Calculated properties

When the nitrogen interstitial in α-Ga2O3 in R-3c, no. 167 is calculated with DFT-HSE06, the minimum N–O interatomic distance in charge state +5 is 1.24 Å, the minimum N–O interatomic distance in charge state +3 is 1.40 Å, the minimum N–O interatomic distance in charge state 0 is 1.30 Å and the minimum N–O interatomic distance in charge state -1 is 1.40 Å.
We ran DFT-r2SCAN on a nitrogen atom occupying an oxygen lattice site in polar orthorhombic ZrO2 (Wyckoff 4a site, coordinated by 3 Zr and 1 O, mean neighbour distance 2.23 Å) and found that its minimum N–O interatomic distance in charge state +5 is 1.29 Å and its off-center distance of the N dopant, charge state +5 is 1.88 Å.
When the nitrogen interstitial in tetragonal GeO2 is calculated with DFT-HSE06, the minimum N–O interatomic distance in charge state +1 is 1.19 Å, the minimum N–O interatomic distance in charge state 0 is 1.28 Å and the minimum N–O interatomic distance in charge state -1 is 1.38 Å.